DFT results

(010) SnLi2SeS2 surface [Cmc21, #36] by r2SCAN+rVV10 => surface energy 0.47 J/m2
LiYMo2O8 (lithium yttrium molybdenum oxide) [P-1, #2] by r²SCAN => shear modulus 27 GPa, Young's modulus 68 GPa
spinel ZnIn2O4 [Fd-3m] by r2SCAN0 => calculated band gap 4.18 eV
Ta2VO6 [P42/mnm], (110) surface by r²SCAN => work function 4.25 eV
Ni3RuSi2 (nickel ruthenium silicide) [Pmc21, #26], (010)-oriented surface, no spin by r²SCAN => work function 4.92 eV
LiVO3 (lithium vanadium oxide) [P21/c, #14] by r²SCAN => energy of formation -2.53 eV/atom
Sc3ZrCu2 intermetallic [Fd-3m, #227] by r2SCAN+rVV10 => shear modulus 45 GPa, Young's modulus 115 GPa
BaSnS3 (barium tin sulfide) [Pnma, #62], temperature: 300 by GGA-PBEsol => lattice thermal conductivity along c at 300 K by the Boltzmann equation in PBEsol 1.97 W/(m K)
MgZn3Te4 [I-42m] by full matrix elements in PBEsol, on HSE06's bands => electron mobility from full matrix elements 840 cm²/(V s)
GaO (gallium oxide) [Imm2, #44] by strained cells' stresses (r2SCAN) => longitudinal modulus, as AMSET was given it 135 GPa
Ca3Mo2O7 [Cmc21] by r²SCAN (remark: without LO-TO splitting) => top optical phonon 690 cm-1
AsTeS2 [P1] by r2SCAN+D4 => calculated band gap 1.72 eV